First-principles data

NbWC in P3m1, -1% axial strain in the [11-20] direction; r2SCAN; N(E) within ~0.2 eV of EF: 0.347 states/eV per atom; ⟨vF⟩: 6.662 10⁵ m/s
PtSn2 in I4/mmm, on the lattice of PtBi2; PBE; N(E) within ~0.2 eV of EF: 0.550 states/eV per atom; ⟨vF⟩: 7.650 10⁵ m/s